Computed values

* ordered HfS1.5Se0.5 (space group P3m1, No. 156), V(Se)^{×} center, 24-atom supercell, referenced to the pure elements: PBE+D3(BJ) formation enthalpy 3.66 eV
* BeZrSi (space group P6_3/mmc, No. 194), V(Si)^{×} center, 24-atom supercell, referenced to the pure elements: GGA-PBE (remark: doubtful: it includes the strain energy of another functional's geometry) formation enthalpy 3.47 eV
* B1 zirconium nitride, V(N)^{×} center, 32-atom supercell, N-rich conditions: DFT-LDA (remark: doubtful: it includes the strain energy of another functional's geometry) formation enthalpy 3.99 eV
* Y2PCl3 (space group P4/mmm, No. 123), V(Y)^{×} center, 24-atom supercell, referenced to the pure elements: GGA-PBEsol formation enthalpy 5.43 eV
* half-Heusler PtMnSb, Sb(Mn)^{×} center, 24-atom supercell, referenced to the pure elements: GGA-PBE formation enthalpy 0.77 eV
* ordered GaP0.25As0.5Sb0.25 (space group P3m1, No. 156), As(Ga)^{×} center (next to 3 As and 1 P), 32-atom supercell, referenced to the pure elements: PET-OMAD-S (machine-learned potential) formation enthalpy 1.74 eV
* Zr2TiN3 (space group P-3m1, No. 164), V(N)^{×} center (next to 6 Zr), 24-atom supercell, referenced to the pure elements: MACE-MPA-0 (machine-learned potential) formation enthalpy 3.09 eV
* M'-yttrium tantalate, H(i)^{×} center, 24-atom supercell, referenced to the pure elements: r²SCAN (remark: doubtful: it includes the strain energy of another functional's geometry) formation enthalpy 2.30 eV
* AlB3P2As2 (space group R3m), neutral Al-on-As antisite (3-fold site), 32-atom cell, from the pure elements: DFT-LDA formation enthalpy 2.20 eV
* calcium fluoride (space group I4/mmm, No. 139), H(i)^{×} center, +1.5% biaxial (001) strain, 24-atom supercell, Ca-rich conditions: MACE-MPA-0+D3(BJ) (machine-learned potential) formation enthalpy 2.16 eV
* CsCl-type ruthenium monosilicide (space group Pm-3m, No. 221), V(Ru)^{×} center, 32-atom supercell, Si-rich conditions: WC (remark: doubtful: it includes the strain energy of another functional's geometry) formation enthalpy 0.82 eV
* Nb2TaN3 (space group P-6m2, No. 187), N(i)^{×} center, 24-atom supercell, referenced to the pure elements: GGA-PBEsol formation enthalpy 4.81 eV
* NbPb2ScO6 (space group Amm2, No. 38), V(O)^{×} center (next to 2 Sc), 30-atom supercell, referenced to the pure elements: GGA-PBE formation enthalpy 4.66 eV
* ordered Hf0.5Zr0.5O2 (space group P-4m2, No. 115), V(Zr)^{×} center, 24-atom supercell, referenced to the pure elements: PET-OMat-S (machine-learned potential) formation enthalpy 16.13 eV
* rhombohedral aluminum carbide (space group R-3m, No. 166), Al(i)^{×} center, +1.5% biaxial (0001) strain, 49-atom supercell, Al-rich conditions: GGA-PBEsol formation enthalpy 3.79 eV
* NiCoSi4 (space group R-3m, No. 166), Co(i)^{×} center, 24-atom supercell, referenced to the pure elements: GGA-PBE (remark: doubtful: it includes the strain energy of another functional's geometry) formation enthalpy 0.50 eV
* V4ScN5 (space group P4/mmm, No. 123), v(N)^{×} center (4-fold site), 30-atom supercell, referenced to the pure elements: GGA-PBEsol formation enthalpy 3.34 eV
* cubic strontium titanate, V(Sr)^{×} center, 35-atom supercell, referenced to the pure elements: GGA-PBEsol formation enthalpy 8.81 eV
* MoGeSi (space group I4mm, No. 107), Mo(Si)^{×} center, 27-atom supercell, referenced to the pure elements: PET-MAD-S 1.6 (machine-learned potential) formation enthalpy 2.38 eV
* HfNb2TiSi4 (space group R3m), neutral Hf vacancy, 32-atom cell, from the pure elements: vdW-DF-cx (remark: doubtful: it includes the strain energy of another functional's geometry) formation enthalpy 3.42 eV
* Ga4Se3S (space group P3m1), neutral S vacancy, 32-atom cell, from the pure elements: PBE+D3 (remark: doubtful: it includes the strain energy of another functional's geometry) formation enthalpy 3.35 eV
* boron phosphide (space group I-4m2, No. 119), V(P)^{×} center, +1.6% biaxial (001) strain, 32-atom supercell, P-rich conditions: DFT-LDA (remark: doubtful: it includes the strain energy of another functional's geometry) formation enthalpy 6.09 eV
* NbSi5C6 (space group P3m1, No. 156), V(C)^{×} center (site 2 of 6), 48-atom supercell, referenced to the pure elements: SevenNet-0 (machine-learned potential) formation enthalpy 2.67 eV
* gallium(II) sulfide, V(Ga)^{×} center in a sheet, 36-atom supercell, Ga-rich conditions: MACE-MPA-0 (machine-learned potential) formation enthalpy 2.74 eV